| Compound | System | Functional | Remark | Result |
|---|---|---|---|---|
| B2 AlPd | - | PBEsol | doubtful | density of states N(E) averaged over approximately EF ± 0.2 eV 0.471 states/eV per atom; average band velocity magnitude at EF 5.858 10⁵ m/s |
| SSeSn | 2D sheet, cell parameters taken from WSSe | PBE | - | mean distance to the closest neighbouring atom 2.633 Å; distance between the outermost atomic planes 3.837 Å; average nearest-neighbor distance at the 6-coordinate Sn site 2.689 Å |